First-principles data

compound; space group; system; method; remark; result
ZrNiGa; P-62m; (10-10) facet, t_film = 11.8 Å; GGA-PBEsol; -; mean density of states in a window of roughly ±0.2 eV centred on EF 0.684 states/eV per atom
Ir3Ge; I4/mcm; (101) facet, t_film = 4.4 Å; TM; -; mean density of states in a window of roughly ±0.2 eV centred on EF 1.008 states/eV per atom
BaGa2Si2; Cmcm; (100) surface, 4.3 Å film; HSE; doubtful; mean density of states in a window of roughly ±0.2 eV centred on EF 0.372 states/eV per atom
Sc2CuGa2; C2/m; (010) facet, t_film = 6.2 Å; HSE; -; mean density of states in a window of roughly ±0.2 eV centred on EF 0.782 states/eV per atom
Cu2HgGeSTe3; Cm; -; SCAN+rVV10; -; mean density of states in a window of roughly ±0.2 eV centred on EF 0.064 states/eV per atom
MgRh2Si; Cmcm; -; GGA-PBEsol; -; "mean density of states in a window of roughly ±0.2 eV centred on EF 0.498 states/eV per atom; VRH shear modulus G 72.22 GPa; E_Hill 187.5 GPa; Poisson's ratio νH in the Hill approximation 0.298; polycrystalline P-wave velocity 5.747 km s⁻¹; vt (polycrystal) 3.081 km s⁻¹"
Ru2BiO6; P-31m; (11-20) facet, t_film = 10.4 Å; BLYP; -; mean density of states in a window of roughly ±0.2 eV centred on EF 0.793 states/eV per atom
VMo; P4/nmm; (100) surface, 12.2 Å film; GGA-PBEsol; doubtful: the cells may differ in a second way, such as a distortion that only some of them made, so their differences needn't come from the stated change; mean density of states in a window of roughly ±0.2 eV centred on EF 0.946 states/eV per atom
Pd3Ag; P63/mmc; (0001) surface, 4.6 Å film; vdW-DF-cx; -; mean density of states in a window of roughly ±0.2 eV centred on EF 1.447 states/eV per atom
Hf2S (dihafnium sulfide); P63/mmc; -; vdW-DF-cx; -; mean density of states in a window of roughly ±0.2 eV centred on EF 0.412 states/eV per atom
AgSn; I4/m; (110) facet, t_film = 22.5 Å; HSE; -; mean density of states in a window of roughly ±0.2 eV centred on EF 0.298 states/eV per atom
ScRhSi3; Cmmm; (100) facet, t_film = 3.9 Å; HSE12s; -; mean density of states in a window of roughly ±0.2 eV centred on EF 0.470 states/eV per atom